[Stillinger-Weber (force field)] Hg3S2Te in P3m1: volume = 27.6 Å³ per atom
[PBE+U] Mn2RuO4 in Cmce: formation energy = -1.57 eV per atom
[DFT (PBE)] PbSc2B2S7 in R32: calculated band gap = 2.21 eV
[DFT (PBEsol)] Fe2CoNi in Cmcm: volume = 10.9 Å³ per atom
[DFT (LDA)] Zr2CN in Pnnm: calculated band gap = 0.00 eV
[DFT (PBEsol)] SnSi5C6 in Pm, +1.5% (001) biaxial strain, out-of-plane dimension fixed: calculated band gap = 0.92 eV
[DFT (r2SCAN)] spinel MgCo2O4, relaxed from Fd-3m: bulk modulus = 216 GPa
[rVV10] Ni11Ge2Te4 in P4mm, -1% equibiaxial strain in (001): volume = 15.8 Å³ per atom
[DFT (PBE)] YSc2N3 in C2/m: lattice constant a = 5.699 Å, lattice constant b = 9.875 Å, lattice constant c = 5.693 Å, density = 4.856 g/cm³, mean distance to the nearest neighbour = 2.287 Å, β of the conventional cell = 109.5 °
[DFT (PBEsol)] Pd5AlI2, 2D slab: density of states within about 0.2 eV of the Fermi level = 0.363 states/eV per atom
[DFT (PBEsol)] Ti5Mo2C3N4 in Cm, +3% biaxial strain in the (001) plane, other dimensions held: mean distance to the nearest neighbour = 2.114 Å, shortest distance from Ti to its first shell of neighbours = 2.098 Å, longest distance from Ti to its first shell of neighbours = 2.214 Å
[SevenNet-0+D3(BJ) (machine-learned potential)] orthorhombic Ca2Si, uniaxial strain ∥ [010]: -3% (remark: without LO-TO splitting): highest zone-center phonon = 263 cm⁻¹
[DFT (PBE)] WRu3 in P63/mmc: density of states within about 0.2 eV of the Fermi level = 1.027 states/eV per atom
[DFT (PBE)] Hf3TiN4 in Pmm2 (remark: doubtful): density of states within about 0.2 eV of the Fermi level = 0.291 states/eV per atom
[DFT (PBE)] Ga4PAs3 in Cm: hole mass (harmonic mean over directions) = 0.077 m_e
[PBE+D3(BJ)] ZrI4 in P2/c, uniaxial strain ∥ [100]: +1.2%: longest distance from Zr to its first shell of neighbours = 3.028 Å, mean transverse strain = -0.301 %